[DFT-PBEsol] Mn3As2 in C2/m, no. 12, (010)-oriented surface, 3.5 Å film: density of electronic states g(E) within roughly 0.2 eV on either side of the Fermi level = 0.682 states/eV per atom, degree of spin polarisation around EF = -37.59 %, largest local magnetic moment (spin contribution) = 3.068 μB
[DFT-PBEsol] pyrite-type nickel disulfide, Se replacing S, 6.25% Se: density of electronic states g(E) within roughly 0.4 eV on either side of the Fermi level = 0.702 states/eV per atom
[DFT-r2SCAN] SnGe in P21/m, (010) surface, 8.8 Å film, hydrogen-capped: CBM depth below vacuum = 3.8 eV
[DFT-PBE] KLaPdO3 in C2/m, no. 12, (100)-oriented surface, 6.5 Å film: CBM depth below vacuum = 2.5 eV
[DFT-PBE] ScYN2 in P3m1, no. 156, Cd replacing Sc (site 2 of 3), 1 in 9 (remark: doubtful): total spin moment ms of the cell = 0.278 μB, largest local magnetic moment (spin contribution) = 0.019 μB
[BLYP] NbSi2C3 in P3m1, no. 156, neutral Si monovacancy (site 2 of 2), 24-atom cell, from the pure elements: ΔEf = 4.0 eV
[DFT-PBEsol] Ga3Al2AsSb4 in Imm2, no. 44, (100)-oriented surface, 4.3 Å film: γ_surf = 0.5 J/m2
[DFT (LDA)] sodium iron arsenide in P4/nmm, no. 129, (100)-oriented surface, 7.7 Å film (remark: doubtful): density of electronic states g(E) within roughly 0.2 eV on either side of the Fermi level = 1.187 states/eV per atom
[DFT-PBE] Ge2Si3 in C2/m, no. 12, B replacing Si (next to 4 Ge), 1 in 18 (remark: doubtful: it includes the strain energy of another functional's geometry): substitution energy E_sub = 0.8 eV
[DFT (LDA)] zinc-blende CdTe in F-43m, (110) surface, 11.7 Å film (remark: doubtful: it includes the strain energy of another functional's geometry): γ_surf = 0.3 J/m2
[PET-OMAD-S (machine-learned potential)] Ge4SiC3 in P3m1, (11-20) surface, 6.7 Å film: γ_surf = 1.0 J/m2
[GFN1-xTB (tight binding)] SnSi3 in P3m1: volume per atom = 24 A^3/atom
[DFT-PBEsol] TiMoAl6 in P-1, no. 2: theoretical bandgap = 0.0 eV
[r2SCAN+rVV10] LaYGeI2 in P2/m: volume per atom = 35 A^3/atom
[DFT-r2SCAN] Ga2TeS, sheet: theoretical bandgap = 1.4 eV
[PET-MAD-S 1.6 (machine-learned potential)] Ga5AlP3As3 in Pm, no. 6: heat of formation = -0.5 eV/atom
[BLYP] PtCoCu4Ni2 in P4/mmm, no. 123 (remark: doubtful: it includes the strain energy of another functional's geometry): E_mix (ref. PtCoNi6 and PtCoCu6, both P4/mmm) = 37.17 meV per atom
[GFN1-xTB (tight binding)] SnSi7 in R3, no. 146: theoretical bandgap = 0.0 eV
[PET-MAD-S 1.6 (machine-learned potential)] PdZnAl4 in R-3m: minimum optical phonon frequency ω_min at the Γ point (imaginary modes negative) = 94.59 cm⁻¹
[DFT-PBE] tantalum digermanide, (0001)-oriented film, about 11 Å thick: density of electronic states g(E) within roughly 0.2 eV on either side of the Fermi level = 0.709 states/eV per atom
[DFT-PBEsol] InSb3Te6, P substituting for Te (site 5 of 6) in a sheet, 16.7% P (remark: doubtful): work function Φ = 5.1 eV
[DFT-PBE] Ca5ZnO6 in P2/m, no. 10: volume per atom = 13 A^3/atom
[PET-MAD-S 1.6 (machine-learned potential)] zhangpeishanite (BaFCl), (100)-oriented surface, 8.7 Å film: γ_surf = 0.5 J/m2
[DFT-PBEsol] ScAlO3 in R3c, Pb substituting for Al, 12.5% Pb: total spin moment ms of the cell = 1 μB, largest local magnetic moment (spin contribution) = 0.132 μB
[SevenNet-l3i5 (machine-learned potential)] KH2PO3Te in Cm, Ge substituting for P, 1 in 4: substitution energy E_sub = 0.7 eV
[revPBE] L12 Ni3Fe in Pm-3m, (111) surface, 4.1 Å film (remark: doubtful: it includes the strain energy of another functional's geometry): γ_surf = 1.8 J/m2
[DFT (LDA)] In2AlSb3 in P3m1, no. 156, Ga replacing Al, 1 in 4: theoretical energy of the lowest unoccupied state relative to the highest occupied state = 0.000 eV
[DFT-PBE] Ti5Si3C in P63/mcm, no. 193, neutral C antisite on the Si site, 36-atom cell, from the pure elements (remark: doubtful: it includes the strain energy of another functional's geometry): ΔEf = 1.8 eV
[DFT-PBEsol] LaSn2 in Cmmm, no. 65: volume per atom = 28 A^3/atom
[DFT-PBE] AuCu3 in R-3m, no. 166, (11-20)-oriented surface, 4.0 Å film: theoretical bandgap = 0.0 eV; vs measured: bulk AuCu3 (phase not stated): band gap = 0 eV (metallic, no gap)
[DFT-r2SCAN] In2GaAlO6 in P-6m2, no. 187, F replacing O (next to 3 Al), 5.56% F: unit-cell edge length a = 3.338 Å, lattice parameter c = 11.92 Å, average bond length at the dopant site (3 nearest neighbors) = 2.080 Å, change in average atomic volume = 2.417 %
[DFT-PBEsol] ferrite (iron), (001)-oriented surface, 9.9 Å film: density of electronic states g(E) within roughly 0.2 eV on either side of the Fermi level = 1.152 states/eV per atom, degree of spin polarisation around EF = -13.42 %, largest local magnetic moment (spin contribution) = 2.880 μB